Calculated properties

| Crystal | Space group | System | Functional | Remark | Result |
|---|---|---|---|---|---|
| reaction RuCl₂(CO)₃* + AlCl₂* → RuCl(CO)₃* + AlCl₃* on the Al/Ru-terminated RuAl(110) surface | - | - | optB88-vdW//rev-vdW-DF2 | this method puts whole depositions too far uphill | energy of reaction with all species adsorbed separately -0.75 eV |
| aqueous oxidation of the Si-Si bond of Si(NH2)3-SiH3 (a cluster model of silicon-rich nitride) by H2O2 | - | reactants plus 3 explicit H2O, etchant conc. 1 M, multistep oxidative route | ωB97M-V/SMD//B3LYP-D4 | this method missed its lab check | electronic energy of the pre-reaction complex with respect to the separated reactants -47.4 kJ mol⁻¹; electronic energy of TS1 (Si–O bond formation) relative to the isolated reactants -16.1 kJ mol⁻¹; electronic energy change on forming the intermediate adduct from the isolated reactants -85.9 kJ mol⁻¹; electronic energy of the second transition state relative to the separated reactants (Si-O forms, Si-Si breaks and O-O breaks) -26.4 kJ/mol; electronic energy change from the isolated reactants to the product complex -671.8 kJ mol⁻¹ |
| GaN | P63mc | Co on Ga's site at the threading screw (c-type) dislocation, Burgers vector [0001], line along [0001], lowest core structure found, one defect per 10.4 Å of line | dielectric-dependent r2SCAN hybrid on r2SCAN geometries | the same calculation in r2SCAN missed its lab check in Si | binding energy to the dislocation (positive = attractive) for a mid-gap Fermi level, charge state 0 at the core and -1 in the bulk 1.67 eV |
| cubic diamond (C) | - | Mg substitutional adjacent to an O substitutional, ground-state configuration in each charge state | DFT-HSE06 | the spin is unsure | (0/−) acceptor level above the valence band 2.18 eV; pressure coefficient of the (0/-1) charge transition level with respect to the valence band edge 2 meV/GPa; linear pressure coefficient of E_CBM − ε(0/-1) 4 meV/GPa |